Benchmark for AgBiO3 (R-3)

### Band gap
| source | value | notes |
|---|---|---|
| expt. | 0.8 eV | optical gap, diffuse reflectance |
| expt. | 0.87 eV | optical gap, diffuse reflectance |
| HSEsol | 0.00 eV | calculated |
| PBEsol | 0.00 eV | calculated |
| r2SCAN | 0.00 eV | calculated |
| RPBE | 0.00 eV | calculated |
| rSCAN | 0.00 eV | calculated |
| PBEsol+D3(BJ) | 0.00 eV | calculated |
| PBE | 0.00 eV | calculated |
| HSE06 | 0.00 eV | calculated |
| LDA | 0.00 eV | calculated |
| r²SCAN+rVV10 | 0.00 eV | calculated |
| PW91 | 0.00 eV | calculated |
| optB88-vdW | 0.00 eV | calculated |
| r²SCANh | 0.00 eV | calculated |
| PBE+D3 | 0.00 eV | calculated |

### Density
| source | value | notes |
|---|---|---|
| expt. | 8.18 g/cm³ | ilmenite-type, 296 K, from unit cell, neutron powder diffraction |
| HSE06 | 8.04 g/cm³ | calculated |
| PBEsol | 8.409 g/cm³ | calculated |
| r2SCAN | 8.23 g/cm³ | calculated |
| r²SCAN+rVV10 | 8.41 g/cm³ | calculated |
| PBE | 7.89 g/cm³ | calculated |
| r²SCANh | 8.24 g/cm³ | calculated |